Computed values

monoclinic Ca3C3S (space group Cm) by DFT-r2SCAN -> bulk over shear modulus 1.78, longitudinal sound speed 6.37 km/s, transverse sound speed 3.61 km/s, mean sound speed 4.02 km/s, Debye temperature 461 K, minimum lattice thermal conductivity 1.1 W/(m K)
monoclinic KCu2ICl2 (space group P21/m) by r²SCAN+rVV10 -> energy of formation -1.04 eV/atom
tetragonal YPt2O4 (yttrium platinum oxide) (space group I41/a) by DFT-r2SCAN -> energy of formation -1.82 eV/atom
monocalcium aluminate-II by DFT-r2SCAN -> mean Bader basin volume (Ca) 12.5 Å³, mean Bader basin volume (Al) 3.5 Å³, mean Bader basin volume (O) 17.0 Å³